hexagonal GaN, Zn substituting for Ga adjacent to Cd substituting for Ga, ground-state structure at each charge state q by HSE06 (remark: not checked against measurements) -> ΔE_f (q = -1, E_F = E_VBM) at a hydrostatic volume change ΔV/V_0 = -1.5% 194 meV, ΔE_f (q = -1, E_F = E_VBM) at a hydrostatic volume change ΔV/V_0 = +1.5% -192 meV, change in defect formation energy at -2% biaxial strain in the (001) plane for charge state -1, with the Fermi level at the VBM 230 meV, change in defect formation energy at +2% biaxial strain in the (001) plane for charge state -1, with the Fermi level at the VBM -428 meV, ΔE_form (-1% strain, uniaxial stress ∥ [100], q = -1, E_F at VBM, most stable orientation) -39 meV, ΔE_form (+1% strain, uniaxial stress ∥ [100], q = -1, E_F at VBM, most stable orientation) -112 meV
rutile TiO₂, Os substituting for Ti, charge +2, spin 1, about C2h symmetry, nucleus: Ti with 6 O at 1.92 to 2.01 Å, 3.6 Å from the atom with the most spin, mean of 2 alike by r2SCAN on HSE06 geometries -> site spin magnetisation (Voronoi-cell integration) 0.013 electrons
surface reaction H₂O₂(ads) → 2 OH(ads) on Mo(110) with 2.3 EtCp per nm² coadsorbed, cell cross-section 1.75 nm^2 by r2SCAN+rVV10//rev-vdW-DF2 (remark: the same calculation in rev-vdW-DF2 missed its lab check on clean surfaces' barriers; no saddle, as the path falls straight to the products; the top lies below the separated reactants or products) -> maximum energy along the proposed path relative to the separately adsorbed products 5.68 eV
reaction of Ir(NH₂)F₅ with NH₃ to form Ir(NH₂)₂F₄ and HF in the gas phase by PBE0-D3(BJ) on a saddle from the learned potential OrbMol-v2 (remark: not checked against measurements; DFT didn't confirm this saddle; strong spin-orbit coupling is left out) -> transition-state electronic energy relative to the separated reactants (quartet path, step 1 of 2) 88.8 kJ/mol, transition-state electronic energy relative to the separated reactants (quartet path, step 2 of 2) -17.4 kJ/mol